Compound  Case  Method  Remark  Solute segregation energy from its most stable site in bulk Cu to the most favourable segregation site (negative for exothermic segregation) [eV]
Cl at the Σ7 (111) twist grain boundary in fcc Cu  0.86 solute atoms per nm²  RPBE  the same calculation in r2SCAN missed its lab check  -0.50